Cs4KCuO2Te (P4/mmm) was studied in LAK, where its theoretical smallest direct gap equals 0.837 eV.
the strontium ruthenium oxide SrRuO$_3$ (P2$_1$/m) was studied in LDA, where its theoretical smallest direct gap equals 0.726 eV.
InGa4AlP6 (Pmm2) (+3% uniaxial strain along [001], other dimensions held) was studied in MGGAC, where its theoretical smallest direct gap equals 2.347 eV.
Within DD-r²SCANH, ordered Sn$_{0.25}$Ge$_{0.25}$Si$_{0.5}$O$_2$ (Pm) is found to have a theoretical smallest direct gap of 5.610 eV.
Within r²SCAN0, the potassium magnesium fluoride K$_3$Mg$_2$F$_7$ (I4/mmm) (-3% biaxial strain in the (001) plane, other dimensions held) is found to have a theoretical smallest direct gap of 10.91 eV.
Within DD-RSH-CAM, Sr2HfPtO6 (C2/m) (at 10 GPa) is found to have a theoretical smallest direct gap of 4.791 eV.
Within DD-PBE0, Y$_2$O$_2$Te (I4/mmm) (+2% biaxial strain in the (110) plane, other dimensions held) is found to have a theoretical smallest direct gap of 3.053 eV.
Al$_6$GaP$_4$As$_3$ (R3m) (-1.6% biaxial strain in the (0001) plane) was studied in WC, where its theoretical smallest direct gap equals 1.929 eV.
Within HSE06, double perovskite Sr2AlTaO6 (Fm-3m) is found to have a theoretical smallest direct gap of 5.210 eV and a median energy of the optical transitions of 11.48 eV.
Within HSE06, SrLaNaSTe$_2$ (Cmcm) is found to have a theoretical smallest direct gap of 2.234 eV.
Within revPBE0, ordered Ge$_{1.5}$Si$_{1.5}$N$_4$ (C2) (on the lattice of Sn3Si3N8) is found to have a theoretical smallest direct gap of 3.671 eV.
In2PbZnCl6 (R-3) was studied in TASK, where its theoretical smallest direct gap equals 4.040 eV.